Relaxed structures from a DFT study of the reaction P-O + HBr → P-Br + H-O of one molecule with one P-O bond in phosphosilicate glass with one P to eight Si (modelled as Si32P4O74)

They can include metastable forms, forms that only their symmetry keeps from distorting, and reference structures, such as a clean host or a free molecule. Many lattices were held, and may come from another functional. Learned potentials proposed many of the starting structures, and made any amorphous part.

A cell of the film with the gas or its products, at a minimum along the reaction's path (1 Br, 1 H, 74 O, 4 P and 32 Si atoms), relaxed in r2SCAN+rVV10:
112
Lattice="12.1253 0.0608 -0.2685 0.059 11.2453 0.1404 -0.2671 0.1407 11.6367" pbc="T T T"
Si 11.002 7.192 0.021
O 11.19 3.638 0.098
Si 6.389 8.002 0.35
Si 9.05 9.645 0.315
O 3.067 10.546 0.303
O 4.992 8.81 0.37
O 7.132 2.09 0.538
O 5.471 0.105 0.657
O 7.616 8.997 0.691
Si 3.483 3.145 0.802
Si 4.447 10.177 1.029
O 0.79 0.337 1.206
O 6.25 6.796 1.405
O 10.974 6.646 1.567
O 9.616 10.401 1.601
O 2.684 2.073 1.694
O 4.29 4.092 1.837
Si 7.575 2.331 2.09
O 8.477 3.673 2.3
H 1.569 7.309 2.325
Si 1.492 1.213 2.358
Br 1.058 8.882 2.379
O 1.715 6.118 2.532
O 4.346 9.994 2.62
O 8.469 1.154 2.716
O 6.199 2.597 2.94
O 0.306 2.092 2.993
Si 5.954 6.76 2.993
P 10.527 6.907 3.029
Si 5.191 3.849 3.147
Si 9.168 10.916 3.058
O 5.995 5.22 3.445
O 9.48 5.821 3.352
O 4.557 7.494 3.435
O 10.095 8.235 3.4
O 2.185 0.378 3.539
Si 9.189 4.237 3.629
O 7.164 7.536 3.715
O 7.957 10.084 3.702
O 10.626 3.586 3.931
P 1.129 5.795 3.858
O 11.821 6.42 3.861
Si 4.384 9.053 3.928
O 10.462 10.918 4.018
O 1.067 4.292 4.061
Si 0.014 3.033 4.234
O 4.255 3.599 4.448
Si 7.242 8.932 4.532
O 3.084 9.367 4.83
O 5.705 9.395 4.815
O 8.267 4.036 4.934
O 1.988 6.398 5.015
Si 2.228 10.738 5.02
Si 11.237 10.621 5.396
O 0.711 10.45 5.468
O 0.394 2.375 5.642
O 8.022 8.63 5.897
O 2.925 0.353 6.023
Si 4.481 3.91 6.017
O 10.798 0.661 6.178
O 6.007 4.31 6.32
Si 7.614 4.488 6.347
O 10.802 9.321 6.257
O 3.575 5.21 6.476
P 2.139 5.815 6.516
O 8.034 6.023 6.591
Si 11.672 1.92 6.653
O 3.977 2.647 6.844
O 1.036 4.942 6.878
Si 8.052 7.554 7.091
Si 3.779 1.076 7.158
O 10.678 3.064 7.199
O 2.288 7.123 7.34
O 5.22 0.405 7.382
O 8.144 3.544 7.557
Si 10.511 9.024 7.819
O 9.393 7.859 7.936
O 6.741 7.808 7.967
O 0.526 1.371 8.088
Si 9.495 3.063 8.295
O 7.625 11.17 8.38
O 3.032 0.965 8.589
O 11.818 8.498 8.597
O 10.088 10.372 8.594
O 4.352 7.521 8.821
Si 2.801 7.224 8.917
Si 6.09 11.257 8.859
O 9.373 1.634 9.027
Si 1.718 1.743 9.097
O 1.963 3.332 9.117
Si 5.765 8.192 9.158
Si 8.982 11.329 9.236
O 9.862 4.163 9.428
O 5.612 9.793 9.365
O 2.478 5.815 9.596
O 2.081 8.392 9.742
O 5.889 1.121 9.904
Si 1.659 4.542 10.124
O 0.057 4.875 10.118
Si 0.556 8.653 10.208
O 6.345 7.53 10.514
O 1.361 1.294 10.584
P 10.81 4.635 10.564
O 10.185 6.054 10.814
O 0.439 10.136 10.813
O 8.671 10.86 10.752
O 0.076 7.578 11.331
Si 5.569 1.555 11.435
O 4.293 2.567 11.45
O 9.763 8.583 11.468
O 2.186 4.191 11.601
Si 1.308 11.215 11.641

A cell of the film with the gas or its products, at a minimum along the reaction's path (1 Br, 1 H, 74 O, 4 P and 32 Si atoms), relaxed in r2SCAN+rVV10:
112
Lattice="12.1253 0.0608 -0.2685 0.059 11.2453 0.1404 -0.2671 0.1407 11.6367" pbc="T T T"
Si 11.206 7.234 -0.117
O 10.247 8.538 -0.054
O 10.973 3.762 0.054
O 2.347 4.085 0.088
Si 6.59 8.017 0.303
O 5.193 8.83 0.336
Si 9.203 9.708 0.352
O 7.078 2.22 0.49
O 5.453 0.176 0.641
O 7.79 9.011 0.727
Si 3.45 3.177 0.825
Si 4.487 10.174 0.858
O 1.085 0.033 1.221
O 11.553 6.496 1.248
O 6.377 6.761 1.294
O 2.764 2.002 1.691
O 9.673 10.532 1.659
O 4.243 4.17 1.824
H 0.343 6.566 1.88
Si 7.521 2.495 2.031
Si 1.613 1.081 2.343
O 8.429 3.833 2.253
O 4.085 9.972 2.403
O 8.389 1.304 2.657
O 1.606 6.569 2.79
O 0.344 1.937 2.853
O 6.159 2.699 2.907
Si 6 6.798 2.865
Si 5.154 3.947 3.127
Si 9.12 11.117 3.064
O 4.574 7.513 3.222
Br 10.896 8.485 3.261
O 6.003 5.292 3.42
O 9.682 5.85 3.416
O 2.254 0.392 3.647
Si 9.259 4.261 3.565
O 7.174 7.656 3.561
O 10.671 3.507 3.7
O 1.176 4.221 3.688
Si 4.276 9.041 3.71
O 7.979 10.183 3.698
P 1.269 5.741 3.939
Si 0.081 3.007 4.007
O 10.369 11.249 4.082
O 4.189 3.69 4.395
O 12.013 6.049 4.388
P 10.573 6.698 4.36
Si 7.149 9.027 4.426
O 2.947 9.238 4.621
O 5.595 9.502 4.558
O 8.396 4.072 4.911
Si 2.178 10.621 5.029
O 2.303 6.034 5.078
O 0.615 10.392 5.346
Si 11.184 10.787 5.406
O 0.441 2.483 5.485
O 10.105 6.824 5.728
O 7.845 8.644 5.806
Si 4.525 3.72 5.972
O 6.084 3.964 6.185
O 10.556 9.528 6.188
O 10.989 0.787 6.273
Si 7.627 4.432 6.296
O 2.923 11.241 6.32
Si 11.814 2.128 6.592
O 3.904 2.396 6.588
P 2.341 5.596 6.618
O 7.741 6.002 6.622
O 3.768 4.982 6.705
O 1.208 4.771 7
Si 7.927 7.566 7.006
O 10.749 3.203 7.135
Si 3.757 0.902 7.156
O 2.491 6.958 7.346
O 5.235 0.317 7.382
O 8.195 3.507 7.493
Si 10.368 9.093 7.733
O 6.591 7.902 7.843
O 9.198 7.994 7.918
O 0.719 1.696 8.021
Si 9.566 3.118 8.233
O 11.76 8.569 8.362
O 7.654 11.285 8.457
O 3.099 0.999 8.633
O 10.084 10.414 8.613
Si 2.843 7.253 8.938
Si 6.108 11.289 8.889
O 9.498 1.699 9.001
Si 8.981 0.172 9.132
Si 1.853 1.897 9.128
O 4.396 7.501 9.072
Si 5.814 8.236 9.177
O 2.208 3.458 9.256
O 9.826 4.272 9.329
O 2.077 8.579 9.399
O 5.655 9.834 9.428
O 2.382 5.985 9.793
O 5.844 1.191 9.888
Si 0.564 8.793 9.914
O 0.043 4.801 10.105
Si 1.655 4.623 10.223
O 6.597 7.614 10.45
P 10.736 4.733 10.498
O 1.4 1.395 10.594
O 10.222 6.217 10.606
O 0.474 10.262 10.587
O 8.788 10.942 10.803
O 0.204 7.735 11.073
Si 5.528 1.639 11.41
O 4.25 2.645 11.429
Si 1.427 11.207 11.485
O 2.918 10.591 11.586

A cell of the film after the reaction (1 Br, 1 H, 74 O, 4 P and 32 Si atoms), relaxed in r2SCAN+rVV10:
112
Lattice="12.1253 0.0608 -0.2685 0.059 11.2453 0.1404 -0.2671 0.1407 11.6367" pbc="T T T"
Si 11.197 7.23 -0.127
O 10.945 3.745 0.047
O 10.236 8.532 -0.049
O 2.345 4.079 0.095
Si 6.584 8.016 0.314
O 5.186 8.826 0.343
Si 9.197 9.708 0.348
O 7.079 2.213 0.49
O 5.449 0.174 0.644
O 7.78 9.019 0.728
Si 3.453 3.173 0.827
Si 4.482 10.173 0.862
O 1.081 0.034 1.223
O 11.575 6.49 1.228
O 6.377 6.764 1.309
O 2.775 1.991 1.69
O 9.668 10.538 1.65
O 4.242 4.169 1.828
H 0.361 6.576 1.867
Si 7.521 2.493 2.03
O 8.434 3.827 2.249
Si 1.616 1.082 2.344
O 4.079 9.972 2.407
O 8.383 1.3 2.662
O 0.355 1.951 2.847
O 1.611 6.586 2.796
O 6.16 2.701 2.906
Si 6.001 6.799 2.88
Si 5.152 3.946 3.131
Si 9.125 11.117 3.06
O 4.578 7.517 3.236
Br 10.894 8.485 3.237
O 5.999 5.291 3.43
O 9.687 5.847 3.403
O 2.248 0.391 3.65
Si 9.264 4.258 3.561
O 7.178 7.653 3.576
O 10.677 3.507 3.705
O 1.176 4.236 3.688
Si 4.281 9.048 3.717
O 7.999 10.175 3.709
P 1.27 5.755 3.942
Si 0.089 3.015 4.007
O 10.385 11.257 4.063
P 10.57 6.704 4.346
O 4.187 3.683 4.398
O 12.013 6.063 4.389
Si 7.155 9.028 4.436
O 2.956 9.243 4.634
O 5.603 9.515 4.555
O 8.397 4.07 4.904
Si 2.177 10.621 5.034
O 2.302 6.043 5.083
O 0.615 10.379 5.345
Si 11.185 10.789 5.394
O 0.454 2.485 5.483
O 10.093 6.838 5.71
O 7.834 8.646 5.824
Si 4.526 3.719 5.974
O 6.085 3.972 6.183
O 10.536 9.537 6.169
O 10.995 0.788 6.261
Si 7.631 4.428 6.291
O 2.91 11.252 6.327
Si 11.819 2.128 6.586
O 3.918 2.393 6.598
P 2.338 5.596 6.621
O 7.756 5.995 6.622
O 3.762 4.979 6.706
O 1.202 4.774 6.998
Si 7.937 7.558 7.012
O 10.75 3.202 7.124
Si 3.754 0.9 7.165
O 5.224 0.297 7.391
O 2.491 6.955 7.355
O 8.196 3.496 7.484
Si 10.371 9.1 7.716
O 6.607 7.876 7.864
O 9.215 7.988 7.915
O 0.715 1.692 8.021
Si 9.568 3.114 8.223
O 11.781 8.598 8.323
O 7.653 11.292 8.451
O 3.096 1.006 8.641
O 10.081 10.414 8.604
Si 2.844 7.252 8.946
Si 6.109 11.28 8.892
O 9.503 1.697 8.996
Si 8.98 0.172 9.125
Si 1.846 1.899 9.132
O 4.398 7.498 9.076
Si 5.821 8.222 9.188
O 2.192 3.462 9.259
O 9.829 4.275 9.313
O 2.083 8.581 9.405
O 5.674 9.821 9.436
O 2.378 5.986 9.804
O 5.842 1.182 9.89
Si 0.563 8.803 9.897
O 0.036 4.81 10.127
Si 1.647 4.625 10.234
P 10.721 4.728 10.499
O 6.592 7.599 10.467
O 1.393 1.397 10.598
O 10.197 6.207 10.615
O 0.472 10.263 10.587
O 8.786 10.938 10.795
O 0.178 7.733 11.035
Si 5.527 1.635 11.412
O 4.253 2.647 11.428
Si 1.422 11.208 11.488
O 2.914 10.592 11.589

A cell of the film with the gas or its products, at a minimum along the reaction's path (1 Br, 1 H, 74 O, 4 P and 32 Si atoms), relaxed in r2SCAN+rVV10:
112
Lattice="11.4814 -0.0971 -0.2241 -0.0976 11.6864 0.1578 -0.2229 0.1594 11.5289" pbc="T T T"
O 10.416 3.452 -0.142
Si 5.223 1.007 -0.042
O 9.022 8.324 0.029
Si 3.51 8.169 0.217
O 7.836 3.532 0.335
Si 11.266 2.201 0.381
O 10.248 0.928 0.53
Si 9.223 4.358 0.47
O 8.331 10.856 0.868
O 2.188 0.142 1.048
P 5.897 7.113 1.089
O 3.091 9.413 1.121
O 1.499 4.867 1.216
O 4.325 7.097 1.167
O 6.473 8.449 1.212
O 0.361 8.256 1.359
O 5.506 0.987 1.552
O 10.607 10.418 1.599
P 9.519 11.531 1.655
O 9.532 4.759 1.987
O 0.414 2.695 2.071
Si 2.603 10.584 2.103
O 6.399 6.155 2.199
P 1.449 3.877 2.277
O 2.78 3.08 2.514
Si 0.023 9.341 2.494
O 9.243 0.36 2.803
O 5.271 3.93 2.845
Si 5.086 0.415 3.008
O 1.385 10.04 3.01
O 3.804 11.015 3.061
Si 6.213 5.1 3.435
Si 4.041 3.146 3.548
O 10.717 8.546 3.454
Si 9.235 4.823 3.569
O 1.045 4.456 3.676
O 7.668 4.559 3.832
O 4.517 1.655 3.893
O 6.204 11.363 3.906
O 9.62 6.277 4.138
O 10.132 3.693 4.293
Si 10.605 7.451 4.624
O 3.572 4 4.834
O 5.506 5.726 4.758
Si 0.221 3.709 4.878
O 0.768 2.189 4.973
O 3.087 6.672 5.113
O 8.027 9.839 5.156
O 0.541 6.933 5.274
Si 7.019 11.099 5.251
Si 4.062 5.429 5.458
O 7.783 0.789 5.58
O 10.015 8.224 5.9
O 1.892 9.003 5.891
O 10.343 0.883 5.999
Si 1.92 7.387 5.987
Si 0.447 1.263 6.275
O 0.471 4.414 6.313
O 1.167 11.575 6.291
Si 8.65 8.933 6.353
O 6.023 10.688 6.497
Si 8.909 1.341 6.577
O 3.616 10.836 6.646
O 8.758 2.929 6.782
O 7.622 7.754 6.784
Si 2.062 10.332 6.77
O 4.004 5.186 7.061
O 4.684 8.567 7.099
P 4.829 10.014 7.206
Br 5.043 2.301 7.425
O 2.068 6.882 7.534
O 0.808 2.172 7.594
O 9.016 9.877 7.598
O 8.463 5.358 7.66
H 5.654 1.057 7.757
Si 0.556 3.777 7.821
Si 7.722 6.747 8.04
O 8.791 0.675 8.063
Si 8.992 3.887 8.069
Si 2.914 5.652 8.198
O 1.754 9.969 8.315
O 10.608 3.916 8.358
O 1.822 4.485 8.552
Si 9.485 11.01 8.63
O 11.085 11.26 8.576
O 6.263 6.464 8.651
O 4.975 10.559 8.67
O 8.615 7.52 9.141
O 8.117 3.316 9.322
O 3.819 5.998 9.512
Si 0.933 10.732 9.476
O 1.993 0.192 9.911
Si 5.4 5.843 9.851
O 5.751 4.291 10.054
O 9.18 10.601 10.137
Si 5.196 10.1 10.221
Si 6.938 3.273 10.441
O 10.882 7.246 10.394
O 6.759 9.791 10.371
O 4.246 8.832 10.539
Si 9.279 7.277 10.578
O 6.225 1.839 10.677
O 0.522 9.728 10.657
O 8.811 5.846 11.12
Si 2.098 1.153 11.202
O 3.554 1.877 11.19
O 0.809 2.143 11.157
O 5.92 6.561 11.245
O 1.979 7.612 11.155
Si 8.147 9.918 11.167
O 4.761 11.323 11.155
Si 0.511 8.255 11.327

A cell of the film with the gas or its products, at a minimum along the reaction's path (1 Br, 1 H, 74 O, 4 P and 32 Si atoms), relaxed in r2SCAN+rVV10:
112
Lattice="11.4814 -0.0971 -0.2241 -0.0976 11.6864 0.1578 -0.2229 0.1594 11.5289" pbc="T T T"
O 6.007 6.139 -0.028
O 8.978 8.287 0.004
O 7.847 3.314 0.203
O 5.098 11.102 0.21
Si 11.356 2.224 0.309
Si 3.46 8.13 0.349
O 10.403 0.896 0.431
Si 9.159 4.226 0.433
O 8.475 10.859 0.814
O 2.238 0.229 0.992
O 1.613 4.9 1.244
P 5.83 7.064 1.228
O 6.43 8.393 1.171
O 3.018 9.427 1.156
O 5.378 1.514 1.428
O 4.26 7.1 1.358
O 0.459 8.248 1.537
O 10.729 10.392 1.57
P 9.669 11.532 1.59
O 0.545 2.688 1.994
O 9.358 4.464 1.993
Si 2.698 10.704 2.069
P 1.557 3.874 2.27
O 6.374 6.283 2.446
O 2.912 3.115 2.524
Si 0.175 9.428 2.598
O 9.445 0.405 2.733
Si 5.258 0.605 2.764
O 4.01 11.158 2.854
O 5.408 3.999 3.02
O 6.7 -0.012 3.141
O 1.512 10.22 3.059
Si 4.146 3.167 3.593
Si 9.315 4.808 3.553
O 1.115 4.396 3.68
Si 6.272 5.201 3.664
O 9.976 6.26 3.743
O 10.931 8.729 3.651
O 4.665 1.67 3.882
O 7.774 4.801 4.068
O 10.199 3.695 4.33
Si 10.561 7.487 4.606
Si 0.295 3.658 4.889
O 3.611 3.921 4.918
Si 6.9 11.252 4.854
O 0.836 2.135 5.02
O 5.465 5.746 4.968
H 4.945 0.325 5.148
O 7.584 9.807 5.115
O 2.953 6.546 5.246
O 7.835 0.752 5.399
O 5.363 11.195 5.391
Si 4.003 5.355 5.589
O 0.381 7.075 5.636
O 9.449 8 5.61
O 10.401 0.805 5.955
O 2.075 8.977 5.983
Si 1.875 7.373 6.151
Si 0.499 1.206 6.328
O 0.583 4.393 6.304
Si 8.296 8.91 6.266
Si 8.923 1.27 6.448
O 1.342 11.571 6.463
O 8.761 2.869 6.66
O 7.335 7.785 6.946
Si 2.139 10.249 6.966
O 3.722 10.582 7.097
O 3.961 5.107 7.191
O 9.058 9.802 7.369
Br 4.969 1.587 7.45
O 0.75 2.164 7.643
O 8.264 5.305 7.588
O 6.284 10.445 7.649
O 2.127 6.896 7.695
Si 0.516 3.775 7.824
P 4.981 11.072 7.846
O 8.757 0.607 7.925
Si 8.918 3.858 7.935
Si 7.643 6.72 8.115
O 10.526 3.981 8.245
Si 2.881 5.594 8.333
O 1.603 9.76 8.405
Si 9.396 10.911 8.474
O 11.003 11.152 8.529
O 1.739 4.47 8.641
O 6.254 6.496 8.91
O 8.728 7.373 9.128
O 8.087 3.219 9.181
O 4.529 10.927 9.324
Si 0.77 10.58 9.519
O 3.789 5.901 9.652
O 5.737 4.167 10.003
Si 5.367 5.732 10.007
O 9.08 10.484 9.972
O 1.741 11.737 10.064
Si 6.933 3.122 10.31
O 6.216 1.678 10.491
O 6.696 9.833 10.462
Si 9.246 7.179 10.639
Si 5.144 10.13 10.62
O 10.855 7.076 10.657
O 4.254 8.784 10.718
O 0.335 9.609 10.721
O 3.559 1.752 10.865
O 0.872 2.205 11.041
Si 2.081 1.12 11.074
Si 8.152 9.901 11.132
O 8.676 5.781 11.199
O 1.949 7.586 11.239
Si 4.984 1.198 11.424
O 10.229 3.616 11.354
Si 0.466 8.18 11.48

A cell of the film after the reaction (1 Br, 1 H, 74 O, 4 P and 32 Si atoms), relaxed in r2SCAN+rVV10:
112
Lattice="11.4814 -0.0971 -0.2241 -0.0976 11.6864 0.1578 -0.2229 0.1594 11.5289" pbc="T T T"
Si 5.185 1.086 0.016
O 8.91 8.292 -0.046
O 7.836 3.408 0.237
O 5.059 11.143 0.226
Si 11.296 2.204 0.328
Si 9.18 4.29 0.412
Si 3.457 8.148 0.366
O 10.284 0.922 0.469
O 8.393 10.84 0.884
O 2.193 0.165 1.008
O 1.699 4.777 1.218
P 5.848 7.068 1.166
O 6.43 8.408 1.169
O 4.281 7.069 1.296
O 3.045 9.391 1.264
O 0.405 8.272 1.509
O 5.378 1.48 1.562
O 10.685 10.419 1.563
P 9.599 11.532 1.63
O 9.454 4.639 1.943
O 0.488 2.653 2.012
Si 2.666 10.685 2.135
P 1.558 3.79 2.274
O 6.388 6.222 2.344
O 2.855 2.962 2.599
Si 0.108 9.432 2.589
O 9.396 0.376 2.79
Si 5.232 0.584 2.918
O 5.308 3.985 2.95
O 3.935 11.193 2.949
O 1.448 10.194 3.089
O 6.573 11.636 3.406
Si 9.291 4.822 3.528
Si 4.12 3.115 3.628
Si 6.25 5.138 3.563
O 10.81 8.71 3.602
O 1.096 4.382 3.651
O 7.736 4.671 3.932
O 9.839 6.281 3.923
O 4.693 1.668 4.024
O 10.162 3.684 4.269
Si 10.651 7.476 4.626
Si 0.25 3.65 4.847
Si 6.985 10.983 4.847
O 3.588 3.951 4.906
O 5.543 5.683 4.926
O 0.739 2.114 4.977
O 8.068 9.77 5.051
O 5.537 10.281 5.108
O 3.147 6.638 5.215
O 0.601 7.047 5.356
O 7.653 0.573 5.539
Si 4.075 5.357 5.561
O 10.277 0.791 5.937
O 9.865 8.021 5.904
H 5.488 9.733 5.9
O 2.169 9.023 5.984
Si 1.996 7.41 6.063
Si 0.379 1.194 6.281
O 0.527 4.394 6.258
Si 8.568 8.884 6.311
O 1.198 11.545 6.389
Si 8.793 1.204 6.475
O 8.626 2.813 6.655
O 7.475 7.772 6.814
Si 2.126 10.332 6.916
O 3.669 10.874 7.005
O 3.981 5.098 7.161
Br 4.976 1.763 7.497
O 9.039 9.808 7.531
O 0.688 2.151 7.585
O 8.225 5.268 7.563
O 2.129 6.887 7.608
O 6.164 10.634 7.56
Si 0.474 3.764 7.772
Si 8.86 3.811 7.917
P 4.891 11.285 7.865
O 8.744 0.624 7.998
Si 7.647 6.715 8.032
O 10.476 3.943 8.188
Si 2.868 5.586 8.271
O 1.651 9.845 8.378
O 1.711 4.469 8.57
Si 9.414 10.959 8.573
O 11.02 11.206 8.576
O 6.213 6.548 8.773
O 8.702 7.383 9.064
O 8.073 3.208 9.212
O 4.457 10.999 9.317
Si 0.824 10.645 9.514
O 3.774 5.921 9.591
Si 5.364 5.788 9.915
O 5.758 4.23 9.959
O 9.099 10.564 10.081
O 1.804 11.796 10.057
Si 6.92 3.174 10.349
O 6.658 9.916 10.43
O 6.176 1.754 10.599
Si 9.232 7.22 10.573
O 10.843 7.171 10.58
Si 5.1 10.202 10.612
O 4.21 8.858 10.72
O 0.407 9.672 10.72
O 3.53 1.814 11.01
Si 2.069 1.123 11.132
O 0.814 2.154 11.075
O 8.705 5.801 11.11
Si 8.097 9.93 11.156
O 10.216 3.618 11.347
O 1.94 7.608 11.26
O 5.821 6.392 11.381
Si 0.463 8.231 11.458
